First-principles data

Q: What does Boltzmann equation in r²SCAN give for tetragonal AgGaSe<sub>4</sub>Sn in I-4?
A: The r2SCAN BTE coherent share of κ<sub>lat</sub> at room temperature is 2.95 %, the highest-to-lowest directional ratio of lattice thermal conductivity κ<sub>l</sub> at room temperature obtained by solving the BTE with r2SCAN force constants is 1.12, the lattice contribution to the thermal conductivity along the least conducting axis at room temperature, calculated by solving the BTE with the r²SCAN functional is 2.01 W/m·K, the average phonon broadening relative to mode frequency at room temperature from the BTE with the r2SCAN functional is 2.21 % and the κ<sub>l</sub>,avg (300 K, phonon BTE, r2SCAN) is 2.09 W/m·K.

Q: What does Boltzmann equation in r²SCAN give for CdP<sub>2</sub>Sn chalcopyrite?
A: The r2SCAN BTE coherent share of κ<sub>lat</sub> at room temperature is 0.60 %, the highest-to-lowest directional ratio of lattice thermal conductivity κ<sub>l</sub> at room temperature obtained by solving the BTE with r2SCAN force constants is 1.04, the lattice contribution to the thermal conductivity along the least conducting axis at room temperature, calculated by solving the BTE with the r²SCAN functional is 16.97 W/m·K, the average phonon broadening relative to mode frequency at room temperature from the BTE with the r2SCAN functional is 0.48 % and the r²SCAN-calculated mean κ<sub>ph</sub> at room temperature is 17.2 W/m·K.
As measured, it has a thermal conductivity of 14 W/(m K) (chalcopyrite, 300 K).